{"formula": "ZrS2", "sg": "C2/m", "xc": "r²SCAN+rVV10", "magnetic moment [μB/atom]": 0.00}
{"formula": "AlCaPd4", "sg": "P6/mmm", "xc": "r2SCAN meta-GGA", "computed band gap [eV]": 0.00}
{"formula": "tetragonal As2O5", "case": "(101) surface", "xc": "r²SCAN+rVV10", "ionization potential [eV]": 8.58}
{"formula": "Ca3Y4O9", "sg": "C2/m", "xc": "a learned potential, on a structure that the potential relaxed and DFT didn't", "volume by a learned potential, on a structure that it relaxed and DFT didn't [Å³ per atom]": 15.12, "formation energy by a learned potential, on a structure that it relaxed and DFT didn't [eV per atom]": -3.596, "energy above rivals by a learned potential, on a structure that it relaxed and DFT didn't [meV per atom]": 135}